* O vacancy near the interface of SiO2 on a Si0.75Ge0.25(001) layer strained to the Si lattice, depth 0.2 Å in Si0.75Ge0.25 from interface 2, 2 Si nearest neighbours: HISS (remark: one site in one model; one charge is only metastable; a charge may be bound only by the small cell; the same calculation in HSE06 missed its lab check) Fermi level position above the Si0.75Ge0.25 VBM where the stable charge state changes between +2 and +1 -1.00 eV, Fermi level position above the Si0.75Ge0.25 VBM where the stable charge state changes between +1 and 0 -0.84 eV